Computed values

HSE06 on r²SCAN+rVV10 geometries predicts that a 6-layer stack of BN in Ab Bc Ca Bc Ca Ab stacking (stacking listed bottom to top, anions in uppercase) (remark: not checked against measurements) has a layer-projected weight of the valence band maximum (VBM) on layer 6 from the bottom of 0.00 %, a conduction band edge at M with respect to the vacuum level above the slab of -0.844 eV, a proportion of the conduction-band-edge state localised in layer 1 from the bottom of 1 %, a proportion of the conduction-band-edge state localised in layer 2 from the bottom of 2 %, a proportion of the conduction-band-edge state localised in layer 3 from the bottom of 13 % and a proportion of the conduction-band-edge state localised in layer 4 from the bottom of 22 %.